{"compound": "TiN/o-HfO2/TiN stack in short circuit ((001)-oriented Pca2_1 film, Ti-terminated (111) electrodes)", "system": "8 cation planes thick, rock-salt TiN strained to fit the film, abrupt single-domain model, polarization counted from cubic fluorite, with 1 O removed for each outermost cation at its top interface", "method": "TASK on r2SCAN+rVV10 geometries", "remark": "not checked against measurements; electrons in the film probably pin an interface's barrier", "ΦBn(P↑) − ΦBn(P↓), averaged over both interfaces [eV]": -0.85}